Calculated properties

tetragonal calcium barium tin oxide (CaBaSn2O6) (P4/mmm, tetragonal) | GGA-PBE (remark: doubtful) | directionally averaged hole effective mass (harmonic mean) 1.803 m0
rhombohedral titanium nickel aluminum antimonide (Ti2Ni2AlSb) (R3m, rhombohedral) | GGA-PBEsol | directionally averaged hole effective mass (harmonic mean) 0.819 m0
trigonal GeBi2Sb2Te7 (P3m1, trigonal), -2.4% biaxial strain in the (0001) plane | LAK (remark: doubtful: the gap is so narrow that the bands may be inverted) | directionally averaged hole effective mass (harmonic mean) 0.047 m0
monoclinic Pb6SeTe5 (C2/m, monoclinic), +2.4% biaxial strain in the (100) plane | GGA-PBEsol (remark: doubtful) | directionally averaged hole effective mass (harmonic mean) 0.138 m0
orthorhombic In2ClI (Amm2, orthorhombic), +1.5% uniaxial strain along [010], other dimensions held | DFT-LDA | directionally averaged hole effective mass (harmonic mean) 0.267 m0 | strain energy per atom 0.676 meV atom⁻¹ | σ_uniaxial (tensile > 0) 0.470 GPa
GaAlP2 (R3m), +3.6% shear strain between [0001] and [1-100] | GLLB-SC | directionally averaged hole effective mass (harmonic mean) 0.325 m0
monoclinic gallium aluminum nitride (Ga3AlN4) (Cm, monoclinic) | r²SCAN | directionally averaged hole effective mass (harmonic mean) 0.519 m0
tetragonal hafnium zirconium oxide (Hf3ZrO8) (P-42m, tetragonal), -3% uniaxial strain along [001], other dimensions held | DFT-LDA (remark: doubtful) | directionally averaged hole effective mass (harmonic mean) 1.647 m0
tetragonal Li4PbSe2I2 (P4/mmm, tetragonal) | GGA-PBE | directionally averaged hole effective mass (harmonic mean) 0.952 m0 | G_VRH 11.35 GPa | Young's modulus (Voigt–Reuss–Hill average) 29.29 GPa | C11 41.55 GPa | C12 18.02 GPa
YScGa2O6 (P21/c) | GLLB-SC | directionally averaged hole effective mass (harmonic mean) 1.535 m0
PbCd2S3 (Cc), -3.6% uniaxial strain along [010] | RPBE | directionally averaged hole effective mass (harmonic mean) 1.106 m0
Mg2ZnO3 (P-3m1) | GGA-PBEsol | directionally averaged hole effective mass (harmonic mean) 1.045 m0